First-principles data

YZr4Co5 [P4/mmm] by r2SCAN + spin-orbit coupling => orbital moment per Y atom (M ∥ c) -0.008 μ_B, Y orbital magnetic moment (spin quantization axis along a) -0.008 μ_B
orthorhombic FeNi2Cu intermetallic [Pmmm] by r2SCAN + spin-orbit coupling => orbital moment per Fe atom (M ∥ c) 0.057 μ_B, orbital moment per Cu atom (M ∥ c) 0.002 μ_B, Fe orbital magnetic moment (spin quantization axis along a) 0.046 μ_B, Cu orbital magnetic moment (spin quantization axis along a) 0.003 μ_B